Computed values

Q: What does r²SCAN+rVV10 give for tetrakis(dimethylamido)hafnium adsorbed on a full inhibitor layer of methanethiol (bound by MeSH + OH* → CH3S* + H2O; 3.3 per nm²), less one molecule per cell, on non-crystalline HfO2 with 6.7 surface OH groups per square nanometer (surface cell area 1.19 nm²) (remark: one patch of a glass that a learned potential made)?
A: The shortest distance from the molecule's N to the surface's H is 1.73 Å, the height of the precursor's Hf above the undisturbed layer's top heavy atom is 0.5 Å and the net Bader charge of the adsorbed molecule is 0.07 e.

Q: What does r²SCAN+rVV10 give for tetrakis(dimethylamido)hafnium adsorbed on a full inhibitor layer of 1,3-dimethylimidazol-2-ylidene (bound by IMe + H* → C5H9N2*; 0.7 per nm²) on non-crystalline SiO2 with 4.1 surface OH groups per square nanometer (surface cell area 1.45 nm²) (remark: one patch of a glass that a learned potential made; the slab has a lower form)?
A: The shortest distance from the molecule's N to the surface's H is 1.58 Å, the shortest distance from the molecule's Hf to the surface's O is 2.26 Å, the height of the precursor's Hf above the undisturbed layer's top heavy atom is 0.9 Å and the net Bader charge of the adsorbed molecule is 0.06 e.

Task: estimate the r²SCAN+rVV10 result for tetrakis(dimethylamido)hafnium adsorbed on a full inhibitor layer of (dimethylamino)trimethylsilane (bound by SiMe3(NMe2) + H* → SiC3H9* + C2H7N; 3.4 per nm²), less one molecule per cell, on amorphous TiO2 with 4.1 OH per nm² (1.46 nm² cell) (remark: one patch of a glass that a learned potential made).
Answer: shortest distance from the molecule's N to the surface's H 1.55 Å, height of the precursor's Hf above the undisturbed layer's top heavy atom 0.8 Å and net Bader charge of the adsorbed molecule 0.12 e

Task: estimate the r²SCAN+rVV10 result for pentakis(dimethylamido)tantalum adsorbed on a-Si3N4 with 4.3 NH2/nm² and 4.3 NH/nm² (surface cell area 1.16 nm²) (remark: one patch of a glass that a learned potential made; the slab has a lower form).
Answer: shortest distance from the molecule's N to the surface's H 2.37 Å and net Bader charge of the adsorbed molecule -0.01 e

Task: estimate the r²SCAN+rVV10 result for (cyclopentadienyl)tris(dimethylamido)hafnium adsorbed on TiN(111), with a full layer of O in the places of the next N, and H on one O in three (0.93 nm² cell) (remark: crowded by its periodic images).
Answer: shortest distance from the molecule's N to the surface's H 1.57 Å, elongation of the molecule's most stretched Hf-N bond on adsorption 5 % and net Bader charge of the adsorbed molecule 0.18 e